DFT (PBE) run on fluorite-type cobalt disilicide [Fm-3m], copper dopant on a cobalt site (CuCo), 1 out of 8 finished: unit cell dimension a = 5.394 Å, average bond length at the dopant site (8 nearest neighbors) = 2.410 Å, ΔV/V (per-atom volumes) = 1.236 %